Computed values

Q: What does r2SCAN meta-GGA give for a neutral vacant O site (VO) (site 4 of 5) in O2 Si1 (space group C2) (24-atom cell, O-rich) (remark: doubtful: it includes the strain energy of another functional's geometry)?
A: The energy of formation is 6.15 eV.

Task: estimate the optB88-vdW result for a neutral vacant Br site (VBr) in rocksalt RbBr (32-atom cell, Br-rich) (remark: doubtful: it includes the strain energy of another functional's geometry).
Answer: energy of formation 5.43 eV

Q: What does PBE+D3 give for a neutral vacant N site (VN) (next to 3 Ga and 1 In) in ordered In0.25Ga0.75N (space group Amm2) (under -0.5% of biaxial strain in the (010) plane ({110} on the underlying cubic axes), 32-atom cell, from the pure elements) (remark: doubtful: it includes the strain energy of another functional's geometry)?
A: The energy of formation is 2.80 eV.

Task: estimate the r2SCAN meta-GGA result for a neutral Te vacancy (next to 4 Zn) in CdHg2Zn2Te5 (space group Imm2) (30-atom cell, from the pure elements) (remark: doubtful: it includes the strain energy of another functional's geometry).
Answer: energy of formation 3.32 eV

Task: estimate the DFT (PBEsol) result for a neutral O vacancy (site 2 of 4) in HfTi2GeO8 (space group Cmm2) (24-atom cell, from the pure elements).
Answer: energy of formation 5.60 eV

Q: What does PET-OMat-S+D3(BJ) (machine-learned potential) give for a neutral vacant Cs site (VCs) in elpasolite Cs2NaYF6 (space group Fm-3m) (30-atom cell, from the pure elements)?
A: The energy of formation is 6.08 eV.

Q: What does DFT-LDA give for a neutral H interstitial in ZnGeN2 (space group P3m1) (36-atom cell, from the pure elements) (remark: doubtful: it includes the strain energy of another functional's geometry)?
A: The energy of formation is 0.29 eV.

Q: What does MACE-MPA-0 (machine-learned potential) give for a neutral Zr-on-Si antisite (ZrSi) (site 1 of 2) in ordered Hf0.5Zr0.5SiO4 (space group I-4m2) (36-atom cell, from the pure elements)?
A: The energy of formation is 1.96 eV.

Q: What does r2SCAN meta-GGA give for a neutral Sn-on-Ti antisite (SnTi) in Heusler TiFe2Sn (32-atom cell, from the pure elements)?
A: The energy of formation is 2.83 eV.

Q: What does DFT (PBE) give for a neutral vacant Se site (VSe) (next to 3 Zr) in ordered Hf0.5Zr0.5SeTe (space group P3m1) (24-atom cell, from the pure elements) (remark: doubtful: it includes the strain energy of another functional's geometry)?
A: The energy of formation is 3.38 eV.

Q: What does PET-OMat-S (machine-learned potential) give for a neutral Al vacancy (next to 1 N) in In2AlN2P (space group Cm) (36-atom cell, from the pure elements)?
A: The energy of formation is 5.22 eV.

Q: What does MACE-MPA-0 (machine-learned potential) give for a neutral vacant As site (VAs) in c-BAs (32-atom cell, As-rich)?
A: The energy of formation is 3.45 eV.

Task: estimate the DFT (PBE) result for a neutral Ge vacancy (site 3 of 3) in ZrGe3O8 (space group Pmmm) (36-atom cell, from the pure elements) (remark: doubtful: it includes the strain energy of another functional's geometry).
Answer: energy of formation 10.13 eV

Q: What does SevenNet-l3i5 (machine-learned potential) give for a neutral W-on-Mo antisite (site 1 of 2) in W2Mo3N5 (space group P-6m2) (40-atom cell, from the pure elements)?
A: The energy of formation is 0.47 eV.

Q: What does DFT (PBE) give for a neutral Ge-on-Sn antisite (GeSn) (site 3 of 3) in Ge4 Si5 Sn3 (space group P3m1) (36-atom cell, from the pure elements)?
A: The energy of formation is -0.32 eV.

Task: estimate the DFT (PBE) result for a neutral vacant Se site (VSe) (site 4 of 6) in ordered Cd0.5Hg0.5Se (space group P1) (24-atom cell, from the pure elements) (remark: doubtful: it includes the strain energy of another functional's geometry).
Answer: energy of formation 1.17 eV